Formula & Case & Functional & Distance from Er to Sb (the 7th nearest Sb among the neighbors of Er and of its starting site) [Å] & Stretching force constant between Er and Sb (the 7th nearest Sb among the neighbors of Er and of its starting site) [eV/Å²] \\
\hline
gallium(III) antimonide-I & erbium incorporated on the gallium sublattice (Er_Ga), charge q = 0, off-site relaxation of Er, quasi-interstitial beside the vacant site & r2SCAN & 4.58 & 0.1 \\